[scalar-relativistic Hartree-Fock] isolated system of one neutral phosphorus atom and one neutral iodine atom, lowest electronic state found, relative to the separated-atom limit (remark: not checked against measurements): two-body interaction energy at 0.25 Å separation = 8387.4 eV, two-body interaction energy at 0.3 Å separation = 5606.8 eV, two-body interaction energy at 0.35 Å separation = 3850.6 eV, two-body interaction energy at 0.4 Å separation = 2709.3 eV, two-body interaction energy at 0.45 Å separation = 1967.7 eV, two-body interaction energy at 0.5 Å separation = 1474.0 eV